At the r²SCAN+rVV10//rev-vdW-DF2 level, the reaction CH3F* → CH3* + F* on Si/Ti-terminated C54-TiSi2(131) (axes a < b < c) (remark: not checked against measurements) shows a reaction energy with each species adsorbed separately of -2.25 eV.

According to optB88-vdW//rev-vdW-DF2, the reaction Al(Me-amd)I2* → AlI₂* + Me-amd* on Al-terminated NiAl(100) (Me-amd: N,N'-dimethylacetamidinate) (remark: this method puts whole depositions too far uphill; a bond is so stretched that an adsorbate may be little more than its pieces; an adsorbate has partly split) has a reaction energy with each species adsorbed separately of 0.13 eV.

At the rev-vdW-DF2//r²SCAN+rVV10 level, the reaction AlCl3 → AlCl2* + Cl* (dissociative adsorption) on bare TiN(100) (1.16 nm² cell) (remark: not checked against measurements) shows a ΔE_rxn from the separated reactants to the product of -1.85 eV.

At the RPBE//rev-vdW-DF2 level, the reaction CN* → C* + N* on Al-terminated D023-ZrAl3(110) (remark: not checked against measurements) shows a reaction energy with each species adsorbed separately of -0.07 eV.